Ba₂LuGaAu₂Te₆ (C2/m) / DFT (PBEsol) / atomic volume 29.2 Å³ per atom
B₃N₂As (R32), -1.5% biaxial strain in the (0001) plane / hybrid DFT (HSE06) / computed Eg 1.76 eV
Pb₂CdSnTe₄ (Imma), Imma order with 62% unlike pairs / DFT (r2SCAN) / mass per unit volume 7.386 g/cc / average nearest-neighbor distance ⟨dNN⟩ 3.145 angstrom / a-axis length 9.031 angstrom / cell length b 12.76 angstrom / lattice parameter c 9.020 angstrom
LaY₃Ge₂Mo₂O₁₆ (C2), -1.5% biaxial strain in the (010) plane / DFT (r2SCAN) / atomic volume 12.1 Å³ per atom
TiCoGe (P6̄2m) / DFT-LDA / density of states within about 0.2 eV of the Fermi energy 0.828 states/eV per atom / maximum local spin moment 0.000 Bohr magnetons
TiCu₂ (Cmcm) / DFT-LDA / density of states within about 0.2 eV of the Fermi energy 0.581 states/eV per atom
CaCdPH (P6₃mc) / DFT (PBEsol) / CBM effective mass 0.44 m₀
ScGe2 (C2/m) / DFT (PBEsol) / formation energy -0.44 eV atom⁻¹
Pb2MgSn2Se5 (R-3m) / DFT (r2SCAN) / formation energy -0.69 eV atom⁻¹
LaCu₂Ga (R3̄m) / PET-OMat-S (machine-learned potential) / bulk modulus B 74 GPa
ordered Cd₀.₈₇₅Hg₀.₁₂₅S₀.₈₇₅Se₀.₁₂₅ (R3m), +2% uniaxial strain along [0001], other dimensions held / DFT (r2SCAN) / ΔE vs. the undeformed cell 2.570 meV/atom / axial stress under uniaxial loading (tensile positive) 1.843 GPa
LiNbO3-type TiNiO₃ / rSCAN (remark: not the ground state; doubtful: it includes the strain energy of another functional's geometry) / formation energy -2.51 eV atom⁻¹ [expt.: TiNiO3 (R-3): formation enthalpy = -1202.4 kJ/mol (298 K)]
MnTaMoIr (F4̄3m) / DFT-LDA / density of states within about 0.2 eV of the Fermi energy 0.891 states/eV per atom / Fermi-surface average of vF 2.646 10⁵ m/s / spin polarisation in the vicinity of the Fermi level 63.01 % / maximum local spin moment 2.898 Bohr magnetons
KRuO₃ (R3̄), +4.5% biaxial strain in the (0001) plane / DFT (r2SCAN) / computed Eg 0.00 eV
SnGaF5 (C2/c) / DFT (PBEsol) / computed minimum direct energy gap 3.655 eV
BaMgZn₂ (R3m) / PET-OMat-S (machine-learned potential) / bulk modulus B 25 GPa
SrRh₂Se₆ (P3̄1m) / r2SCAN-L / density of states within about 0.2 eV of the Fermi energy 0.438 states/eV per atom
Au₆Ni₅ (Immm) / MACE-MPA-0 (machine-learned potential) / arithmetic mean of the Voigt and Reuss shear moduli 25.55 GPa / VRH Young's modulus 72.13 GPa / Voigt-Reuss-Hill Poisson ratio ν_VRH 0.412 / polycrystalline longitudinal sound velocity 3.414 km s⁻¹ / aggregate shear-wave velocity VS 1.323 km s⁻¹ / ΘD (elastic) 180.1 K
In₄SiO₈ (C2/m), at 4 GPa / DFT (PBEsol) / CBM effective mass 0.22 m₀
BaCuBiS3 (P21/m) / DFT (PBEsol) (remark: doubtful) / hole effective mass (harmonic mean over directions) 1.429 m₀
C₄Cl₆Ge₂O₄Ru (P2₁/c), at 1 GPa / r2SCAN+D3(BJ) (remark: doubtful) / hole effective mass (harmonic mean over directions) 3.646 m₀
Ti₂Co₃NiAl₁₀ (Amm2), +1.6% uniaxial strain along [010], other dimensions held / hybrid DFT (HSE06) / density of states within about 0.4 eV of the Fermi energy 0.293 states/eV per atom / ΔE vs. the undeformed cell 3.142 meV/atom / axial stress under uniaxial loading (tensile positive) 4.535 GPa
Sc₂Pt₂Al (Immm), on the lattice of Sc2Co2Al / DFT (r2SCAN) / ΘD (elastic) 313.0 K
IrPt₄Ag₃ (P3m1) / DFT (PBEsol) / density of states within about 0.2 eV of the Fermi energy 1.219 states/eV per atom / spin polarisation in the vicinity of the Fermi level 0.96 %